BiSb$_7$Te$_{12}$ in No. 12
functional: r2SCAN+D4
surface V_Te formation energy: 1.52 eV

yttrium gallium oxide (Y$_3$GaO) in No. 63, (110)-oriented surface
functional: r2SCAN+rVV10
workfunction: 2.92 eV